{"compound": "the aqueous cleavage of the Si-Ge bond of Si(GeH3)(OH)2-GeH3 (a cluster model of SiGe) by F⁻", "system": "3 further explicit waters, etchant at 1 mol/L, associative path", "method": "r²SCAN-D4/SMD//B3LYP-D4", "remark": "this method missed its lab check; ωB97M-V's barriers for Ge and SiGe are far above those from measured etch rates", "Gibbs energy barrier at 25 °C (largest rise from the reactants or any minimum reached first) [kJ/mol]": 40.8, "log10 of the Eyring rate per bond in s⁻¹ (25 °C, 1 mol/L of etchant)": 5.6}
{"compound": "α-quartz SiO2(0001) with a geminal silanol density of 9.7 nm⁻²", "system": "etch step (*O)2SiF2 + CF4(g) → (*O)SiF3 + *OCF3 (CF4 breaking the Si-O back bond), 1.44 nm² cell", "method": "r²SCAN+rVV10", "highest occupied level of the slab (before the step, relative to vacuum) [eV]": -8.17, "lowest unoccupied level of the slab (before the step, relative to vacuum) [eV]": -1.95, "change in the cell's outward dipole (at the transition state, from the surface before the step) [e Å]": 0.41}
{"compound": "gaseous tetrakis(ethylmethylamido)titanium (Ti(NEtMe)4)", "system": "C atom (bonded to 3 H and C; one of 4 alike), isolated molecule", "method": "r²SCAN on r²SCAN+rVV10 geometries", "Bader charge of C (ground state) [e]": 0.03, "Bader charge of C (with the core hole, counting its charge) [e]": -1.06, "range of the initial-state C 1s shifts over the like atoms (highest less lowest) [eV]": 0.08}
{"compound": "bare Pt(111) surface", "system": "one impact of a neutral 6.8 eV Xe atom, incident at 45° from the normal, on a line that passes 1.84 Å from Pt at the top and 1.91 Å from Pt at the top, slab at 0 K", "method": "r²SCAN molecular dynamics", "remark": "not checked against measurements; one trajectory, not a mean", "kinetic energy of the reflected Xe [eV]": 4.01, "share of its energy that the reflected Xe keeps [%]": 58.9, "exit angle of the reflected Xe (from the normal) [degrees]": 55, "scattering angle of the reflected Xe (from its incident direction) [degrees]": 81}
{"compound": "CsCl-type PdCa", "system": "r2SCAN structure", "method": "PBEsol + Boltzmann transport with a constant relaxation time", "remark": "the same calculation in r2SCAN missed its lab check on Hall coefficients for a constant mean free path", "ordinary weak-field Hall coefficient at 295 K (negative if electron-like) [×10⁻¹⁰ m³/C]": -4.22}
{"compound": "Mg-doped rocksalt Al0.67Sc0.33N with 12.5% cation substitution and charge-compensating vacancies on 4.17% of the nitrogen sites", "system": "stress-free, one quasi-random Al26Sc16Mg6N46 cell", "method": "r²SCAN+rVV10", "effective coordination number of Al": 5.4, "mean bond length of Al [Å]": 2.047, "effective coordination number of Sc": 5.7, "mean bond length of Sc [Å]": 2.173, "effective coordination number of Mg": 5.3, "mean bond length of Mg [Å]": 2.153}
{"compound": "pristine W(110)", "system": "C atom (bonded to 3 F and C; C-F 1.33 to 1.39 Å, C-C 1.50 Å) of intact adsorbed hexafluoroacetylacetone (enol), coverage 0.88 per nm²", "method": "r²SCAN ΔSCF on r²SCAN+rVV10 geometries", "remark": "not checked against measurements", "core-level C 1s binding-energy shift (relative to C bonded to 3 F and C in gaseous Hhfac, 1.34, 1.34, 1.34 and 1.52 Å from its heavy neighbours, after adding the adsorbate-free surface's work function) [eV]": -2.48, "initial-state part of the C 1s shift (relative to C bonded to 3 F and C in gaseous Hhfac, 1.34, 1.34, 1.34 and 1.52 Å from its heavy neighbours, after adding the adsorbate-free surface's work function) [eV]": 0.00, "final-state (screening) part of the C 1s shift (relative to C bonded to 3 F and C in gaseous Hhfac, 1.34, 1.34, 1.34 and 1.52 Å from its heavy neighbours, after adding the adsorbate-free surface's work function) [eV]": -2.48}
{"compound": "nickel on the Al sublattice at the Σ5 (210)[001] symmetric tilt grain boundary in L1₂-ordered Al3Sc", "system": "0.89 solute atoms per nm²", "method": "r²SCAN + Landauer transport", "remark": "this method missed its lab check on pure metals' clean boundaries; may not be converged", "specific resistance added to the clean boundary's [fΩ m²]": 0.43, "specific resistance [fΩ m²]": 1.96, "mean electron reflection probability [%]": 53.0, "Landauer conductance per area [×10¹⁵ S/m²]": 0.2705}
{"compound": "gaseous SnF3(OH)⁺", "system": "doublet, cation of: trifluoro(hydroxo)tin", "method": "ωB97X-D3(BJ)", "Hirshfeld charge on the Sn atom [e]": 1.15, "Hirshfeld charge on each F atom [e]": -0.17, "Hirshfeld charge on the hydroxo ligand [e]": 0.38, "Hirshfeld spin population on the Sn atom": 0.02, "Hirshfeld spin population on each F atom": 0.01, "Hirshfeld spin population on the hydroxo ligand": 0.97}
{"compound": "Pd on N's site in free-standing monolayer h-BN", "method": "rev-vdW-DF2", "remark": "such values missed their lab check", "transition level above valence band (+1/0) [eV]": 1.54, "transition level relative to the vacuum level (+1/0) [eV]": -4.43, "transition level above valence band (0/-1) [eV]": 3.94, "transition level relative to the vacuum level (0/-1) [eV]": -2.03}
{"compound": "a-In–Ga–Zn–O with cation ratio In:Ga:Zn = 3:1:2", "system": "In atom (bonded to 6 O at 2.08 to 2.43 Å), defect-free, quenched sample 7", "method": "r²SCAN with semicore states", "remark": "such values missed their lab check, which had only other elements; a learned potential made the glass", "quadrupole coupling C_Q of ¹¹⁵In [MHz]": 278}
{"compound": "amorphous InGaZnO4", "system": "O atom (bonded to 2 In and 1 Zn; 3.76 Å from the defect) at an O vacancy (charge +2; the missing O was bonded to 1 In, 1 Ga and 1 Zn; nearest metals Zn at 2.3 Å, In at 2.6 Å, Ga at 2.7 Å, Zn at 3.2 Å and In at 3.4 Å)", "method": "LAK on r²SCAN geometries", "remark": "such values missed their lab check; a learned potential made the glass", "quadrupole coupling C_Q of ¹⁷O [MHz]": 4.96}
{"compound": "NiSi", "space_group": "Pnma", "system": "Co on Ni's site, rich limits set by the pure elements or spontaneous vacancies, ignoring other compounds", "method": "DFT (r2SCAN)", "remark": "not checked against measurements", "solution energy (Ni-rich, Co from bulk Co) [eV]": -0.03, "solution energy (Si-rich, Co from bulk Co) [eV]": -0.97}
{"compound": "alpha-Al2O3", "space_group": "R-3c", "system": "magnesium on the aluminum site paired with hydrogen at an interstitial site, charge +1, spin 1/2, about C1 symmetry", "method": "hybrid DFT (HSE06)", "remark": "this charge is never the stable one", "net spin on all the Al atoms [electrons]": -0.02, "net spin on all the H atoms [electrons]": 0.00, "net spin on all the Mg atoms [electrons]": 0.00, "net spin on all the O atoms [electrons]": 1.02}
{"compound": "boron substituted for silicon at the (103)[010] symmetrical tilt grain boundary in C11b-structured WSi2", "system": "one solute atom per 1.00 nm²", "method": "DFT (r2SCAN)", "remark": "not checked against measurements", "segregation energy from a substitutional site in bulk WSi2 (negative if bound) (most stable site) [eV]": -0.32}
{"compound": "single Cr atom on suspended single-layer 1T-PtSe2 with one V_Se in the top face", "method": "RPBE on r²SCAN+rVV10 geometries", "remark": "the same calculation in r2SCAN+rVV10 missed its lab check", "energy relative to the free atom (at the transition state for passing through) [eV]": -0.98, "energy relative to an adatom on the pristine sheet (at the transition state for passing through) [eV]": 0.15}
{"compound": "gas-phase dissociation SiMe3(NH2) → SiMe2(NH2) + CH3", "method": "CCSD(T)//ωB97X-D3(BJ)", "remark": "not checked against measurements", "bond dissociation energy at 0 K [eV]": 3.90}
{"compound": "wurtzite AlN with Mg and Zr substituting for 12.5% and 12.5% of all cations, respectively, and confined to every second (0001) plane", "system": "stress-free, Al36Mg6Zr6N48 cell", "method": "hybrid DFT (HSE06)", "longitudinal sound speed along c at open circuit [km/s]": 9.38}
{"compound": "gaseous Zr(OMe)2⁺", "system": "doublet, cation of: dimethoxozirconium", "method": "ωB97X-D3(BJ)", "Hirshfeld charge on the Zr atom [e]": 1.09, "Hirshfeld charge on each methoxo ligand [e]": -0.04, "Hirshfeld spin population on the Zr atom": 0.98, "Hirshfeld spin population on each methoxo ligand": 0.01}
{"compound": "transition state for gas-phase ligand exchange between WOCl4 and SiH(CH3)3 to give WH(O)Cl3 and SiCl(CH3)3", "system": "singlet path", "method": "ωB97X-D3(BJ)", "Si-Cl distance (forming bond) [Å]": 2.54, "Si-Cl Mayer bond order (forming bond)": 0.46}
{"compound": "TiO2 in the anatase structure with Ti-site substitution of 1 Te per 16 f.u.", "system": "stress-free, space group C2, the ideal anatase cell's axes a ≤ b", "method": "r²SCAN+rVV10", "remark": "not checked against measurements; functionals give different space groups; includes local shifts around the defects", "mean polar displacement of Ti along a [Å]": 0.002, "mean polar displacement of Ti along b [Å]": 0.002, "mean polar displacement of Ti along c [Å]": 0.000, "ionic polarization from formal charges [μC/cm²]": 0.3}
{"compound": "SiMe3Cl adsorbed on hydroxylated wurtzite ZnO(0001), with 5.6 bridging OH per nm²", "system": "coverage 0.92 per nm², intact", "method": "r²SCAN+rVV10", "remark": "not checked against measurements; the slab has an unscreened polarization field; at best metastable, as a reacted form is lower in r2SCAN+rVV10", "adsorption energy (negative if bound) [eV]": -0.64}
{"compound": "Si dangling bond with one Ge, one O and one Si neighbour near the interface of HfO2/SiO2 on (001)-oriented Si0.5Ge0.5 strained to Si", "system": "0.7 Å into the Si0.5Ge0.5 from interface 1, the upper (001) face of Si0.5Ge0.5 against SiO2, total charge 0, reaction: Si• + HF → Si-F + H", "method": "DFT (r2SCAN)", "remark": "one path at one site in one model; the released atom ends up bonded, not free; not checked against measurements", "energy of the initial state relative to the neutral dangling bond alone and HF in the gas [eV]": -0.21, "energy of the transition state relative to the neutral dangling bond alone and HF in the gas [eV]": 0.79, "energy of the final state relative to the neutral dangling bond alone and HF in the gas [eV]": -0.94, "reaction energy from separated reactants to separated products [eV]": -0.14}
{"compound": "CH3C(CH)CHC(CH)CH3* on Ru(10-15)", "method": "optB88-vdW//rev-vdW-DF2", "remark": "the same calculation in rev-vdW-DF2 missed its lab check", "formation energy (against CH4(g) and H2(g)) [eV]": 4.56}